| Crystal | Case | Theory | Remark | Activation energy E<sub>a</sub> referenced to the adsorbed state [eV] | Energy of the transition state with respect to the separated reactants [eV] |
|---|---|---|---|---|---|
| methylated amorphous SiO2 (a model of SiOCH), with 2.8 Si-CH3 and 1.4 OH per nm² | reaction O-H* + HfCp2Me2 → O-Hf(C5H5)Me2* + CpH (HfCp2Me2 = bis(cyclopentadienyl)dimethylhafnium), 1.45 nm² cell | ωB97M-V//r²SCAN+rVV10 | r2SCAN+rVV10 missed its lab check on barriers; one patch of a glass that a learned potential made; the slab may have a lower form | 1.32 | 0.49 |